Relaxed structures from a DFT study of a Si vacancy near the interface of Si4O5N2 on Si(001)

They can include metastable forms and reference structures, such as a clean host or a free molecule. Learned potentials proposed many of the starting structures, and made any amorphous part.

A periodic cell (H6N22O54Si153, charge +2), relaxed in r2SCAN:
235
Lattice="11.5491 0 0 0 11.5491 0 -0.5436 -0.5228 28.8671" pbc="T T T"
O 10.925 7.291 0.168
O 3.304 11.332 0.329
O 0.396 11.359 0.313
Si 10.302 11.421 0.506
Si 9.309 3.843 0.554
O 5.147 6.031 0.597
Si 4.946 11.255 0.62
Si 2.204 3.562 0.664
Si 4.571 7.543 0.657
Si 5.2 3.282 0.828
Si 9.478 7.449 1.001
Si 2.267 7.601 1.012
Si 1.847 11.361 1.125
Si 9.556 1.795 1.811
O 5.533 8.075 1.864
Si 5.468 5.24 2.035
Si 1.79 5.538 2.021
Si 9.544 9.583 1.962
Si 5.479 1.459 2.143
Si 1.832 1.835 2.243
Si 9.383 5.516 2.221
Si 5.521 9.67 2.293
Si 1.807 9.431 2.384
Si 7.575 1.733 3.261
Si 11.34 1.873 3.413
Si 7.388 5.615 3.406
Si 11.396 5.573 3.427
Si 7.606 9.665 3.39
Si 3.641 5.574 3.503
Si 11.323 9.474 3.52
Si 3.688 1.737 3.635
Si 3.671 9.583 3.746
Si 7.475 3.664 4.728
Si 7.48 7.621 4.696
Si 11.334 -0.08 4.795
Si 7.562 -0.05 4.819
Si 11.335 7.512 4.812
Si 3.678 3.703 4.913
Si 11.356 3.718 4.86
Si 3.677 7.525 4.871
Si 3.616 -0.084 5.059
Si 9.38 7.553 6.132
Si 5.633 -0.1 6.221
Si 9.44 -0.076 6.21
Si 1.722 3.708 6.233
Si 5.62 3.697 6.21
Si 9.385 3.727 6.158
Si 1.712 7.556 6.183
Si 5.618 7.574 6.175
Si 1.637 -0.086 6.26
Si 5.614 5.648 7.546
Si 9.382 5.65 7.537
Si 1.671 9.497 7.531
Si 5.585 9.501 7.54
Si 9.406 9.497 7.509
Si 1.689 1.815 7.617
Si 5.589 1.794 7.59
Si 9.405 1.835 7.585
Si 1.711 5.651 7.575
Si 3.646 1.801 8.923
Si 3.664 5.661 8.91
Si 7.493 5.658 8.945
Si 11.315 5.66 8.916
Si 3.614 9.522 8.855
Si 7.492 9.511 8.907
Si 11.315 9.512 8.897
Si 7.471 1.822 8.967
Si 11.323 1.834 8.957
Si 3.611 7.627 10.241
Si 3.623 -0.14 10.263
Si 7.496 -0.128 10.299
Si 11.32 -0.121 10.288
Si 3.639 3.721 10.279
Si 7.433 3.747 10.321
Si 11.323 3.744 10.309
Si 7.477 7.6 10.28
Si 11.321 7.611 10.259
Si 1.715 -0.102 11.64
Si 5.53 -0.083 11.628
Si 1.727 3.707 11.649
Si 9.371 3.683 11.62
Si 1.693 7.573 11.629
Si 9.408 7.635 11.621
Si 5.521 7.681 11.608
Si 9.411 -0.112 11.675
Si 5.498 3.802 11.716
Si 9.377 5.652 12.841
Si 5.529 1.808 13.016
Si 1.676 5.632 12.991
Si 5.334 5.829 13.01
Si 1.726 9.496 13.013
Si 1.699 1.787 13.055
Si 9.395 1.799 13.056
Si 9.422 9.528 13.053
Si 5.63 9.565 13.056
Si 7.408 5.829 14.056
Si 11.231 5.444 14.234
Si 3.676 9.725 14.284
Si -0.232 1.711 14.432
Si 3.639 1.84 14.408
Si 7.436 1.756 14.395
Si -0.188 9.456 14.391
Si 7.54 9.721 14.498
Si 3.425 5.91 14.562
Si 7.286 3.902 15.306
Si -0.156 7.379 15.481
Si 7.594 7.645 15.552
Si 3.528 3.842 15.723
Si -0.204 -0.222 15.813
Si 3.73 -0.08 15.84
Si 11.222 3.608 15.821
Si 7.622 0.023 16.079
Si 9.028 3.866 16.766
Si 5.528 4.356 16.83
Si 1.662 6.702 16.777
Si 9.514 7.09 16.817
Si 1.731 0.18 17.019
H 1.713 1.678 17.021
Si 6.138 6.616 17.006
Si 1.655 4.252 17.081
Si 5.597 -0.07 17.331
N 9.263 5.437 17.424
Si 9.687 -0.055 17.505
O 8.27 2.769 17.791
O 1.709 7.757 18.031
O 5.389 10.07 18.2
N 5.657 1.304 18.448
O 5.969 3.897 18.365
N 9.84 7.606 18.444
O 6.516 6.824 18.535
O 9.495 10.193 18.457
O 10.234 1.101 18.553
Si 6.885 2.57 18.64
O 1.965 3.647 18.564
Si 9.731 5.968 18.971
Si 1.868 -0.107 19.343
O 11.149 5.351 19.442
Si 9.438 8.913 19.453
N 3.58 -0.155 19.609
Si 1.893 8.296 19.576
O 3.498 8.608 19.585
Si 4.472 9.903 19.566
Si 4.55 1.272 19.822
N 1.064 1.423 19.952
Si 7.24 7.031 19.997
N 7.85 8.647 20.045
N 1.211 9.896 19.953
Si 10.886 1.266 20.06
O 7.4 2.313 20.136
Si 1.934 2.975 20.054
N 8.549 5.886 20.17
O 1.372 7.033 20.523
N 3.499 2.479 20.582
O 7.6 -0.307 20.808
Si 0.47 5.643 20.797
O 10.428 8.962 20.779
O 5.466 9.695 20.816
O 10.656 -0.093 20.889
O 10.162 2.435 20.919
H 6.149 6.83 20.946
O 1.342 4.239 20.978
Si 7.065 9.741 21.097
Si -0.022 10.12 21.161
Si 7.066 1.167 21.264
N 5.384 1.113 21.363
Si 9.072 5.621 21.784
N 10.806 5.854 22.031
H 2.922 0.488 22.101
Si 3.899 1.579 22.103
O 8.662 4.132 22.242
Si 9.278 2.643 22.292
O 8.011 1.636 22.483
O 8.124 6.701 22.54
O 7.36 9.269 22.624
O 0.664 10.329 22.621
Si 7.26 7.811 23.34
O 5.672 7.429 23.369
O 10.21 2.441 23.577
O 3.968 2.036 23.66
Si 11.003 6.158 23.73
H 1.237 4.666 23.782
O 10.829 7.741 24.066
Si 1.057 10.864 24.142
N 0.894 5.452 24.32
O 3.252 8.082 24.336
O 2.554 -0.083 24.378
H 7.101 4.351 24.352
O 9.662 5.535 24.433
O 0.075 0.52 24.563
Si 4.732 7.505 24.691
Si 3.607 1.03 24.937
Si 10.535 1.645 24.944
N 7.864 7.738 24.933
N 0.904 9.472 25.116
N 7.131 4.94 25.172
Si 8.408 6.071 25.325
Si 10.93 8.749 25.346
O 4.948 0.273 25.432
O 4.624 6.018 25.367
O 9.811 9.906 25.438
Si 2.222 8.492 25.544
O 9.254 0.914 25.609
N 5.401 8.613 25.828
O -0.474 2.757 25.973
Si 1.371 5.542 25.98
Si 7.082 8.828 26.044
N 7.295 10.55 26.029
O 3.045 1.939 26.149
Si 5.751 5.135 26.168
O 1.833 7.07 26.223
Si 8.924 11.01 26.246
O 2.494 4.461 26.404
Si 5.96 -0.081 26.667
O 10.905 7.901 26.718
O 2.979 9.375 26.655
N 5.111 3.664 26.799
N 8.891 6.142 26.948
Si 3.418 3.28 27.022
N 0.021 5.244 27.016
Si 4.473 9.101 27.175
O 6.52 1.296 27.32
Si -0.377 3.6 27.344
O 6.307 6.029 27.416
Si 10.478 6.503 27.431
O 7.478 8.375 27.56
O 9.235 11.009 27.842
Si 6.091 2.749 27.934
Si 7.641 6.787 27.947
N 5.113 10.541 27.889
O 0.722 2.822 28.225
O 4.396 7.896 28.234
O 9.88 3.565 28.283
O 7.425 3.466 28.497
H 1.202 7.332 28.527
N 3.196 2.987 28.74

A periodic cell (H6N22O54Si153, charge +2), relaxed in r2SCAN:
235
Lattice="11.5491 0 0 0 11.5491 0 -0.5436 -0.5228 28.8671" pbc="T T T"
O 10.935 7.288 0.148
O 3.299 11.331 0.324
O 0.394 11.36 0.314
Si 9.32 3.837 0.545
Si 10.301 11.419 0.511
O 5.148 6.033 0.596
Si 4.941 11.252 0.622
Si 2.209 3.567 0.671
Si 4.568 7.543 0.656
Si 5.204 3.284 0.832
Si 9.49 7.444 0.989
Si 2.264 7.605 1.013
Si 1.845 11.363 1.128
Si 9.55 1.794 1.815
O 5.523 8.077 1.866
Si 5.465 5.243 2.038
Si 1.782 5.542 2.025
Si 9.541 9.578 1.958
Si 5.467 1.458 2.146
Si 1.826 1.837 2.249
Si 9.385 5.514 2.213
Si 5.511 9.672 2.297
Si 1.799 9.435 2.388
Si 7.563 1.735 3.267
Si 11.329 1.872 3.424
Si 7.386 5.617 3.401
Si 11.388 5.571 3.437
Si 7.598 9.664 3.389
Si 3.633 5.575 3.505
Si 11.313 9.473 3.527
Si 3.678 1.735 3.645
Si 3.662 9.585 3.753
Si 7.455 3.671 4.731
Si 7.463 7.622 4.698
Si 7.544 -0.052 4.824
Si 11.313 -0.081 4.809
Si 11.313 7.513 4.821
Si 3.654 3.706 4.918
Si 11.331 3.718 4.875
Si 3.657 7.526 4.875
Si 3.598 -0.085 5.071
Si 9.355 7.553 6.142
Si 5.616 -0.102 6.234
Si 9.414 -0.079 6.226
Si 1.699 3.706 6.245
Si 5.596 3.703 6.213
Si 9.351 3.725 6.176
Si 1.691 7.553 6.191
Si 5.598 7.572 6.179
Si 1.619 -0.089 6.275
Si 1.645 9.492 7.544
Si 9.365 9.492 7.528
Si 1.661 1.815 7.633
Si 5.559 1.803 7.594
Si 9.354 1.833 7.608
Si 1.681 5.653 7.586
Si 5.58 5.652 7.556
Si 9.341 5.658 7.555
Si 5.553 9.493 7.552
Si 3.625 1.796 8.936
Si 3.63 5.667 8.926
Si 11.28 5.666 8.927
Si 3.584 9.515 8.876
Si 7.45 9.495 8.934
Si 11.283 9.508 8.905
Si 7.419 1.811 9.001
Si 11.283 1.83 8.961
Si 7.446 5.666 8.971
Si 7.389 -0.151 10.33
Si 3.587 -0.138 10.275
Si 11.27 -0.12 10.286
Si 3.621 3.724 10.285
Si 11.291 3.746 10.309
Si 7.4 3.757 10.345
Si 3.568 7.624 10.273
Si 7.403 7.596 10.333
Si 11.279 7.614 10.28
Si 1.668 -0.11 11.629
Si 9.336 -0.112 11.638
Si 1.7 3.71 11.639
Si 9.352 3.699 11.636
Si 9.359 7.634 11.637
Si 5.441 -0.185 11.719
Si 5.471 3.79 11.742
Si 1.647 7.601 11.664
Si 5.44 7.675 11.695
Si 9.376 5.658 12.884
Si 1.671 1.792 13.025
Si 5.514 1.776 12.996
Si 9.339 1.785 13.028
Si 1.658 5.631 12.984
Si 1.645 9.551 13.024
Si 9.274 9.556 13.026
Si 5.3 5.801 13.078
Si 5.387 9.496 13.24
Si 7.399 5.829 14.082
Si 11.261 5.496 14.275
Si 11.225 9.49 14.303
Si 7.407 1.739 14.394
Si 11.274 1.708 14.372
Si 3.627 1.828 14.364
Si 7.418 9.699 14.512
Si 3.356 5.858 14.636
Si 3.384 9.488 14.663
Si 7.261 3.885 15.305
Si -0.04 7.482 15.452
Si 7.67 7.644 15.569
Si 3.549 3.776 15.722
Si -0.265 -0.214 15.78
Si 3.7 -0.016 15.822
Si 11.14 3.585 15.773
Si 7.586 0.011 16.082
Si 2.261 7.749 16.106
Si 8.996 3.88 16.764
Si 5.529 4.347 16.847
Si 9.633 7.122 16.809
Si 1.7 0.121 16.983
H 1.554 1.741 16.969
Si 1.633 3.383 16.988
Si 6.183 6.613 16.999
Si 5.565 -0.042 17.328
N 9.279 5.463 17.38
Si 9.667 -0.057 17.507
O 8.276 2.798 17.82
O 2.009 7.99 17.752
O 5.374 10.086 18.183
O 5.969 3.913 18.387
O 9.53 10.178 18.448
N 5.657 1.322 18.461
O 6.526 6.823 18.535
N 9.906 7.594 18.457
O 10.233 1.095 18.556
O 1.966 3.6 18.553
Si 6.887 2.585 18.659
Si 9.727 5.951 18.946
Si 1.88 -0.086 19.33
O 11.108 5.257 19.41
Si 1.954 8.326 19.381
Si 9.478 8.901 19.451
N 3.585 -0.143 19.603
O 3.54 8.612 19.639
Si 4.494 9.916 19.571
Si 4.562 1.278 19.837
N 1.218 9.899 19.846
N 1.073 1.426 19.938
Si 7.252 7.044 19.993
N 7.883 8.654 20.035
Si 10.889 1.251 20.06
Si 1.95 2.97 20.077
N 8.548 5.886 20.146
O 7.402 2.33 20.152
O 1.355 7.027 20.234
N 3.51 2.48 20.603
Si 0.477 5.658 20.697
O 7.639 -0.285 20.812
O 10.469 8.948 20.774
O 5.508 9.732 20.803
O 10.697 -0.114 20.881
O 10.176 2.414 20.928
O 1.376 4.274 20.937
H 6.159 6.863 20.942
Si 7.106 9.757 21.088
Si 0.032 10.098 21.122
Si 7.081 1.177 21.278
N 5.398 1.111 21.373
Si 9.104 5.642 21.756
N 10.848 5.895 21.976
H 2.941 0.484 22.108
Si 3.917 1.574 22.122
O 8.708 4.151 22.22
Si 9.296 2.654 22.299
O 8.017 1.661 22.497
O 8.152 6.721 22.509
O 7.39 9.28 22.614
O 0.753 10.307 22.567
Si 7.284 7.82 23.326
O 5.696 7.44 23.355
O 10.223 2.456 23.585
O 3.983 2.037 23.673
H 1.288 4.711 23.739
Si 11.03 6.179 23.691
O 10.84 7.76 24.029
Si 1.087 10.849 24.108
H 7.114 4.353 24.328
N 0.91 5.466 24.297
O 3.272 8.075 24.324
O 2.571 -0.082 24.374
O 9.685 5.553 24.39
O 0.077 0.497 24.493
Si 4.754 7.502 24.68
Si 3.621 1.025 24.949
Si 10.561 1.628 24.931
N 7.884 7.739 24.918
N 0.923 9.464 25.089
N 7.153 4.936 25.152
O 4.648 6.009 25.344
Si 8.43 6.068 25.301
Si 10.945 8.747 25.326
O 4.963 0.267 25.434
O 9.828 9.901 25.44
Si 2.24 8.483 25.531
O 9.279 0.903 25.601
N 5.417 8.605 25.824
O -0.427 2.721 25.97
Si 1.383 5.537 25.963
Si 7.098 8.824 26.037
N 7.308 10.547 26.027
O 3.057 1.931 26.159
Si 5.77 5.126 26.153
O 1.853 7.062 26.213
Si 8.938 11.006 26.248
O 2.508 4.453 26.381
O 2.993 9.371 26.64
Si 5.972 -0.088 26.674
O 10.927 7.881 26.686
N 5.123 3.661 26.792
N 8.908 6.133 26.925
Si 3.428 3.281 27.023
N 0.031 5.228 26.993
Si 4.484 9.094 27.172
O 6.528 1.291 27.326
Si -0.362 3.583 27.334
O 6.323 6.023 27.4
Si 10.493 6.492 27.413
O 7.5 8.366 27.547
O 9.239 11.011 27.843
Si 6.097 2.747 27.937
Si 7.66 6.775 27.93
N 5.12 10.533 27.89
O 0.732 2.821 28.231
O 4.399 7.887 28.226
O 9.883 3.546 28.258
O 7.432 3.466 28.493
H 1.203 7.335 28.526
N 3.201 2.998 28.74

A periodic cell (H6N22O54Si153, charge +2), relaxed in r2SCAN:
235
Lattice="11.5491 0 0 0 11.5491 0 -0.5436 -0.5228 28.8671" pbc="T T T"
O 10.929 7.281 0.141
O 3.302 11.33 0.334
O 0.399 11.358 0.32
Si 9.312 3.831 0.53
Si 10.304 11.415 0.504
O 5.148 6.033 0.604
Si 4.945 11.253 0.62
Si 2.203 3.568 0.67
Si 4.571 7.545 0.662
Si 5.191 3.282 0.821
Si 9.487 7.441 0.983
Si 2.269 7.607 1.018
Si 1.848 11.364 1.132
Si 9.557 1.793 1.808
O 5.529 8.079 1.872
Si 5.47 5.236 2.038
Si 1.797 5.543 2.032
Si 9.551 9.575 1.959
Si 5.476 1.462 2.145
Si 9.395 5.509 2.203
Si 1.835 1.839 2.252
Si 5.523 9.674 2.3
Si 1.814 9.436 2.397
Si 7.575 1.735 3.263
Si 11.34 1.874 3.416
Si 7.4 5.612 3.398
Si 11.399 5.572 3.427
Si 7.612 9.665 3.393
Si 3.648 5.576 3.514
Si 11.325 9.476 3.525
Si 3.691 1.739 3.646
Si 3.678 9.591 3.763
Si 7.479 3.668 4.732
Si 7.485 7.618 4.696
Si 11.336 -0.077 4.801
Si 7.566 -0.047 4.825
Si 11.336 7.511 4.814
Si 3.676 3.704 4.929
Si 11.355 3.72 4.865
Si 3.682 7.529 4.885
Si 3.622 -0.074 5.082
Si 9.384 7.552 6.133
Si 5.646 -0.087 6.244
Si 9.444 -0.073 6.218
Si 1.716 3.711 6.246
Si 5.625 3.704 6.221
Si 9.388 3.731 6.167
Si 1.711 7.556 6.189
Si 5.627 7.578 6.186
Si 1.635 -0.078 6.276
Si 9.383 5.655 7.546
Si 1.671 9.498 7.537
Si 9.41 9.495 7.512
Si 1.674 1.823 7.641
Si 5.598 1.813 7.621
Si 9.409 1.84 7.597
Si 1.707 5.655 7.587
Si 5.615 5.653 7.562
Si 5.593 9.506 7.555
Si 3.637 1.812 8.936
Si 3.66 5.666 8.921
Si 11.311 5.667 8.933
Si 3.613 9.523 8.861
Si 7.508 9.513 8.919
Si 11.315 9.512 8.905
Si 7.498 1.843 8.999
Si 11.307 1.844 8.994
Si 7.498 5.667 8.959
Si 3.609 -0.136 10.263
Si 7.505 -0.125 10.308
Si 11.3 -0.13 10.306
Si 3.632 3.73 10.295
Si 11.314 3.766 10.347
Si 3.614 7.63 10.252
Si 7.477 7.605 10.299
Si 11.32 7.617 10.279
Si 7.457 3.779 10.363
Si 1.698 -0.097 11.643
Si 5.529 -0.094 11.604
Si 1.695 7.578 11.643
Si 5.519 7.671 11.624
Si 9.411 7.661 11.646
Si 9.405 -0.09 11.716
Si 1.72 3.724 11.676
Si 9.389 3.745 11.709
Si 5.504 3.792 11.713
Si 5.549 1.784 12.987
Si 1.704 5.654 13.027
Si 9.369 5.749 12.967
Si 5.359 5.797 13.006
Si 1.699 9.499 13.02
Si 1.69 1.789 13.061
Si 9.408 1.829 13.096
Si 9.33 9.526 13.097
Si 5.612 9.57 13.051
Si 7.367 5.872 14.152
Si -0.227 5.491 14.346
Si 3.653 9.759 14.264
Si 7.432 1.749 14.394
Si 3.656 1.775 14.358
Si -0.22 9.547 14.392
Si -0.213 1.799 14.481
Si 3.488 5.821 14.55
Si 7.451 9.636 14.58
Si 7.303 3.884 15.288
Si 10.923 7.495 15.355
Si 3.658 3.725 15.679
Si 7.124 7.603 15.745
Si -0.235 -0.154 15.832
Si 3.729 -0.097 15.846
Si -0.242 3.692 15.934
Si 7.594 0.01 16.071
Si 9.025 3.861 16.766
Si 5.598 4.405 16.82
Si 9.153 7.113 16.83
Si 1.729 0.202 16.997
H 1.729 1.697 16.986
Si 2.901 6.625 17.039
Si 1.902 4.291 17.09
Si 5.398 6.723 17.221
Si 5.593 -0.066 17.346
N 9.136 5.445 17.405
Si 9.645 -0.045 17.514
O 8.281 2.735 17.769
O 1.917 7.737 17.848
O 5.384 10.076 18.215
O 6.01 3.897 18.354
N 9.761 7.613 18.39
O 9.447 10.197 18.45
N 5.648 1.306 18.454
O 2.072 3.587 18.549
O 10.219 1.096 18.561
Si 6.895 2.562 18.63
O 6.232 6.859 18.625
Si 9.665 5.978 18.928
Si 1.864 -0.109 19.309
O 11.073 5.328 19.384
Si 1.908 8.282 19.437
Si 9.381 8.903 19.43
N 3.569 -0.153 19.609
O 3.502 8.606 19.606
Si 4.466 9.908 19.581
Si 4.546 1.273 19.83
N 1.187 9.868 19.845
N 1.063 1.413 19.934
Si 1.944 2.959 20.045
Si 7.125 7.028 19.974
N 7.795 8.636 20.02
Si 10.887 1.249 20.06
O 7.417 2.293 20.122
N 8.483 5.908 20.134
O 1.331 7.016 20.353
N 3.494 2.466 20.612
Si 0.429 5.64 20.711
O 10.408 8.937 20.729
O 7.605 -0.317 20.812
O 5.448 9.714 20.841
O 10.672 -0.122 20.871
O 10.174 2.412 20.931
O 1.311 4.244 20.91
H 6.157 6.834 21.048
Si 7.052 9.735 21.095
Si -0.016 10.076 21.099
Si 7.073 1.159 21.259
N 5.391 1.112 21.363
Si 9.045 5.631 21.733
N 10.791 5.863 21.976
H 2.95 0.449 22.11
Si 3.905 1.558 22.114
O 8.662 4.136 22.201
Si 9.275 2.649 22.288
O 8.01 1.638 22.481
O 8.137 6.69 22.555
O 7.365 9.261 22.618
O 0.703 10.272 22.554
Si 7.262 7.804 23.331
O 5.672 7.427 23.369
O 10.188 2.467 23.59
O 3.961 2.02 23.67
H 1.286 4.727 23.714
Si 10.988 6.156 23.684
O 10.803 7.742 24.019
Si 1.054 10.83 24.084
H 7.086 4.351 24.333
N 0.881 5.457 24.286
O 3.251 8.074 24.329
O 2.538 -0.099 24.37
O 9.67 5.528 24.424
O 0.046 0.483 24.464
Si 4.731 7.501 24.688
Si 3.594 1.007 24.937
Si 10.544 1.621 24.917
N 7.859 7.732 24.93
N 0.896 9.451 25.08
N 7.128 4.931 25.16
Si 8.407 6.061 25.305
Si 10.919 8.731 25.311
O 4.936 0.25 25.431
O 4.621 6.012 25.363
O 9.806 9.89 25.434
Si 2.213 8.476 25.532
O 9.268 0.899 25.605
N 5.395 8.607 25.829
Si 1.36 5.527 25.948
O -0.417 2.695 25.965
Si 7.078 8.819 26.041
N 7.294 10.543 26.031
O 3.041 1.916 26.157
Si 5.748 5.128 26.159
O 1.832 7.051 26.212
Si 8.926 10.999 26.242
O 2.482 4.44 26.372
Si 5.955 -0.091 26.663
O 10.905 7.87 26.676
O 2.964 9.359 26.65
N 5.103 3.658 26.79
N 8.883 6.126 26.934
Si 3.409 3.271 27.009
N 0.011 5.217 26.985
Si 4.461 9.095 27.171
O 6.511 1.289 27.315
Si -0.376 3.57 27.32
O 6.302 6.018 27.412
Si 10.473 6.481 27.403
O 7.475 8.365 27.556
O 9.239 10.999 27.84
Si 6.08 2.744 27.927
Si 7.64 6.775 27.934
N 5.104 10.535 27.887
O 0.704 2.823 28.25
O 9.852 3.523 28.222
O 4.392 7.896 28.238
O 7.408 3.462 28.506
H 1.202 7.335 28.533
N 3.187 2.994 28.733

A periodic cell (H6N22O54Si153, charge +1, net moment 1 μB), relaxed in r2SCAN:
235
Lattice="11.5491 0 0 0 11.5491 0 -0.5436 -0.5228 28.8671" pbc="T T T"
O 10.92 7.295 0.17
O 3.3 11.329 0.319
O 0.392 11.354 0.303
Si 10.298 11.42 0.5
Si 9.305 3.845 0.57
O 5.146 6.027 0.593
Si 4.941 11.25 0.622
Si 2.202 3.557 0.652
Si 4.567 7.537 0.654
Si 5.204 3.282 0.83
Si 9.472 7.448 1.005
Si 2.264 7.597 1.009
Si 1.843 11.356 1.118
Si 9.55 1.791 1.811
O 5.529 8.072 1.857
Si 5.462 5.239 2.038
Si 1.779 5.532 2.011
Si 9.539 9.584 1.958
Si 5.473 1.455 2.14
Si 1.827 1.831 2.232
Si 9.369 5.519 2.23
Si 5.515 9.667 2.291
Si 1.806 9.43 2.379
Si 7.568 1.729 3.262
Si 11.338 1.866 3.41
Si 7.376 5.616 3.413
Si 11.39 5.565 3.427
Si 7.599 9.662 3.387
Si 3.629 5.57 3.497
Si 11.322 9.465 3.514
Si 3.681 1.731 3.631
Si 3.669 9.579 3.746
Si 7.467 3.661 4.729
Si 7.472 7.621 4.7
Si 7.556 -0.055 4.818
Si 11.33 7.507 4.809
Si 11.336 11.459 4.786
Si 3.664 3.699 4.907
Si 11.348 3.709 4.86
Si 3.669 7.521 4.869
Si 3.614 -0.087 5.059
Si 9.376 7.543 6.131
Si 5.631 -0.102 6.227
Si 9.443 -0.093 6.196
Si 1.713 3.696 6.234
Si 5.605 3.694 6.202
Si 9.376 3.711 6.162
Si 1.706 7.547 6.184
Si 5.609 7.57 6.177
Si 1.636 -0.097 6.259
Si 5.603 5.642 7.545
Si 9.375 5.642 7.536
Si 1.669 9.489 7.534
Si 5.577 9.495 7.546
Si 9.402 9.489 7.506
Si 1.682 1.803 7.618
Si 5.581 1.802 7.589
Si 9.4 1.807 7.577
Si 1.703 5.642 7.574
Si 3.641 1.782 8.925
Si 7.483 5.642 8.941
Si 3.653 5.657 8.912
Si 11.309 5.654 8.919
Si 3.608 9.515 8.867
Si 7.492 9.496 8.905
Si 11.312 9.506 8.896
Si 7.473 1.789 8.958
Si 11.313 1.809 8.955
Si 7.423 -0.15 10.306
Si 3.607 -0.145 10.278
Si 11.311 -0.133 10.296
Si 3.648 3.711 10.267
Si 7.493 3.719 10.303
Si 11.327 3.728 10.295
Si 3.598 7.618 10.252
Si 7.464 7.584 10.274
Si 11.316 7.61 10.264
Si 9.359 -0.094 11.622
Si 1.726 3.696 11.629
Si 5.558 3.687 11.644
Si 9.393 7.623 11.612
Si 5.513 7.658 11.612
Si 5.478 -0.209 11.7
Si 1.704 -0.13 11.661
Si 9.415 3.708 11.657
Si 1.681 7.614 11.65
Si 5.491 5.71 12.872
Si 9.499 5.682 12.914
Si 5.533 1.738 13.006
Si 1.708 1.792 13.039
Si 9.389 1.787 13.043
Si 1.719 5.641 12.95
Si 9.27 9.556 12.97
Si 1.682 9.526 13.07
Si 5.417 9.451 13.186
Si 7.487 5.813 14.05
Si -0.165 5.567 14.348
Si 3.626 5.683 14.295
Si 11.184 9.551 14.262
Si 7.436 1.743 14.391
Si -0.229 1.762 14.403
Si 3.65 1.802 14.402
Si 7.429 9.697 14.476
Si 3.476 9.38 14.67
Si 7.302 3.894 15.3
Si -0.104 7.606 15.502
Si 7.622 7.641 15.545
Si 3.574 3.807 15.697
Si -0.253 -0.176 15.767
Si 3.67 -0.09 15.816
Si 11.223 3.644 15.804
Si 7.572 0.001 16.067
Si 1.757 8.589 16.613
Si 9.041 3.895 16.759
Si 5.545 4.356 16.822
Si 9.565 7.148 16.812
H 1.734 1.804 16.985
Si 1.696 3.299 17.014
Si 6.143 6.62 16.976
Si 1.696 10.975 16.976
Si 5.535 -0.062 17.312
N 9.304 5.477 17.397
Si 9.658 -0.044 17.478
O 8.284 2.807 17.797
O 1.712 7.847 18.09
O 5.367 10.075 18.202
N 5.652 1.315 18.439
O 5.977 3.906 18.365
O 9.511 10.207 18.449
O 10.201 1.114 18.534
O 6.519 6.83 18.511
N 9.86 7.629 18.459
Si 6.891 2.576 18.626
O 1.992 3.696 18.577
Si 9.749 5.987 18.957
Si 1.85 -0.131 19.315
O 11.147 5.351 19.449
Si 9.441 8.936 19.454
N 3.566 -0.134 19.587
Si 1.902 8.322 19.646
Si 4.47 9.925 19.579
O 3.51 8.624 19.673
Si 4.547 1.283 19.811
N 1.066 1.426 19.866
Si 10.884 1.281 20.019
Si 1.942 2.979 20.047
Si 7.243 7.04 19.967
N 7.846 8.658 20.031
N 1.223 9.912 20.047
O 7.41 2.312 20.121
N 8.555 5.898 20.151
N 3.496 2.477 20.596
O 1.379 7.033 20.551
O 7.622 -0.301 20.812
Si 0.476 5.641 20.789
O 10.403 9.003 20.801
O 5.475 9.74 20.826
O 10.66 -0.055 20.884
O 10.184 2.456 20.897
H 6.16 6.84 20.926
O 1.34 4.23 20.983
Si 7.074 9.75 21.092
Si -0.042 10.153 21.195
Si 7.075 1.171 21.251
N 5.392 1.119 21.351
Si 9.078 5.627 21.764
N 10.81 5.858 22.029
H 2.94 0.468 22.103
Si 3.907 1.569 22.099
O 8.678 4.136 22.23
Si 9.296 2.648 22.27
O 8.023 1.647 22.467
O 8.128 6.694 22.538
O 7.368 9.265 22.618
O 0.597 10.37 22.674
Si 7.265 7.808 23.331
O 5.675 7.431 23.366
O 10.225 2.426 23.558
O 3.974 2.029 23.656
Si 11.004 6.16 23.725
H 1.254 4.683 23.774
O 10.835 7.744 24.068
Si 1.043 10.884 24.18
H 7.101 4.359 24.341
N 0.894 5.455 24.322
O 3.252 8.082 24.337
O 2.549 -0.078 24.385
O 9.669 5.537 24.437
O 0.088 0.547 24.643
Si 4.734 7.505 24.687
Si 3.608 1.031 24.936
N 7.867 7.737 24.927
Si 10.516 1.661 24.95
N 0.903 9.477 25.134
N 7.136 4.939 25.168
Si 8.412 6.071 25.322
Si 10.929 8.751 25.348
O 4.945 0.27 25.434
O 4.627 6.015 25.36
O 9.811 9.911 25.431
Si 2.224 8.495 25.547
O 9.229 0.917 25.591
N 5.403 8.608 25.825
O 11.009 2.791 25.98
Si 1.372 5.546 25.981
Si 7.083 8.824 26.039
N 7.292 10.546 26.025
O 3.047 1.947 26.143
Si 5.754 5.133 26.164
O 1.834 7.074 26.224
Si 8.919 11.014 26.239
O 2.499 4.467 26.403
Si 5.957 -0.086 26.669
O 10.897 7.907 26.721
O 2.986 9.378 26.653
N 5.115 3.663 26.796
N 8.891 6.141 26.947
Si 3.421 3.284 27.022
N 0.025 5.253 27.021
Si 4.477 9.095 27.176
O 6.515 1.291 27.319
Si -0.383 3.614 27.356
O 6.308 6.028 27.412
Si 10.476 6.507 27.435
O 7.48 8.373 27.554
O 9.234 11.019 27.833
Si 6.095 2.748 27.934
Si 7.642 6.784 27.946
N 5.116 10.534 27.89
O 0.736 2.819 28.196
O 4.393 7.885 28.226
O 9.907 3.598 28.336
O 7.444 3.456 28.474
H 1.201 7.333 28.524
N 3.2 2.987 28.736
